First-principles data

Calculations on an ordered monolayer of the amine C6H7N (R-NH2 → RNH2*, R = phenyl) on bare TiN(100) surface (coverage 4.48 molecules nm⁻², 2 per surface cell) with rev-vdW-DF2 yield an average number of molecule–surface bonds of 1 per molecule and an average distance from the adsorbate's N to the surface Ti atoms it is bonded to of 2.42 angstrom.

With rev-vdW-DF2, we obtain for an ordered monolayer of the phosphonic acid C2H7O3P (R-PO(OH)2 → RPO3H* + H*, R = ethyl, H* on a surface anion) on bare Cu<sub>2</sub>O(111) surface (coverage 4.84 molecules nm⁻², 3 per surface cell) (remark: a non-stoichiometric surface may be more stable; not every molecule is bonded to the surface; protons moved, so the layer isn't quite the equation's product; includes a rearrangement of the surface) an average number of molecule–surface bonds of 0.67 per molecule and an average distance from the adsorbate's O to the surface Cu atoms it is bonded to of 1.86 angstrom.

With rev-vdW-DF2, we obtain for an ordered monolayer of the sulfonic acid C6H6O3S (R-SO3H → RSO3* + ½ H2, R = phenyl) on clean Cu(111) (coverage 4.55 molecules nm⁻², 2 per surface cell) an average number of molecule–surface bonds of 3 per molecule and an average distance from the adsorbate's O to the surface Cu atoms it is bonded to of 2.17 angstrom.

Calculations on an ordered monolayer of the thiol C7H8S (R-SH → RS* + ½ H2, R = benzyl) on clean Au(111) (coverage 3.92 molecules nm⁻², 2 per surface cell) with rev-vdW-DF2 (remark: without the metal adatoms that real thiolates bind; without the herringbone reconstruction) yield an average number of molecule–surface bonds of 2 per molecule and an average distance from the adsorbate's S to the surface Au atoms it is bonded to of 2.48 angstrom.

With rev-vdW-DF2, we obtain for an ordered monolayer of the thiol C2H6S (R-SH → RS* + H*, R = ethyl, H* on a surface anion) on bare m-WO<sub>3</sub>(001) surface (coverage 3.69 molecules nm⁻², 2 per surface cell) (remark: protons moved, so the layer isn't quite the equation's product) an average number of molecule–surface bonds of 1 per molecule and an average distance from the adsorbate's S to the surface W atoms it is bonded to of 2.83 angstrom.

With rev-vdW-DF2, we obtain for an ordered monolayer of the alkyne C8H6 (Si-H* + R-C≡CH → Si-CH=CHR*, R = phenyl) on Si(111), with one H on each top Si atom (5.21 molecules per nm², 2 per cell) an average number of molecule–surface bonds of 1 per molecule and an average distance from the adsorbate's C to the surface Si atoms it is bonded to of 1.87 angstrom.

With rev-vdW-DF2, we obtain for an ordered monolayer of the phosphonic acid C12H11O3P (R-PO(OH)2 → RPO3H* + ½ H2, R = biphenyl-4-yl) on bare W(110) (4.72 molecules per nm², 2 per cell) an average number of molecule–surface bonds of 3 per molecule and an average distance from the adsorbate's O to the surface W atoms it is bonded to of 2.24 angstrom.

With rev-vdW-DF2, we obtain for an ordered monolayer of the aminosilane C6H17NSi (O-H* + R-SiMe2(NMe2) → O-SiMe2R* + HNMe2, R = ethyl) on α-cristobalite SiO2(101) with 4.9 single silanols per nm² (2.45 molecules per nm², 2 per cell) an average number of molecule–surface bonds of 1 per molecule and an average distance from the adsorbate's Si to the surface O atoms it is bonded to of 1.69 angstrom.

Calculations on an ordered monolayer of the silanetriol C12H12O3Si (O-H* + R-Si(OH)3 → O-Si(OH)2R* + H2O, R = biphenyl-4-yl) on β-Si<sub>3</sub>N<sub>4</sub>(0001) with OH at 6.0 × 10¹⁴ cm⁻² and NH at 6.0 × 10¹⁴ cm⁻² (coverage 4 molecules nm⁻², 2 per surface cell) with rev-vdW-DF2 (remark: the silanes aren't cross-linked) yield an average number of molecule–surface bonds of 1 per molecule and an average distance from the adsorbate's Si to the surface O atoms it is bonded to of 1.65 angstrom.

Calculations on an ordered monolayer of the phosphonic acid C6H7O3P (R-PO(OH)2 → RPO3* + H2, R = phenyl) on clean Co(0001) (coverage 3.81 molecules nm⁻², 2 per surface cell) with rev-vdW-DF2 yield an average number of molecule–surface bonds of 4 per molecule and an average distance from the adsorbate's O to the surface Co atoms it is bonded to of 2.03 angstrom.

With rev-vdW-DF2, we obtain for an ordered monolayer of the carboxylic acid C7H6O2 (R-COOH → RCOO* + H*, R = phenyl, H* on a surface anion) on bare α-Al2O3(0001) (2.56 molecules per nm², 1 per cell) an average number of molecule–surface bonds of 1 per molecule and an O(molecule)–Al(surface) bond length of 1.76 angstrom.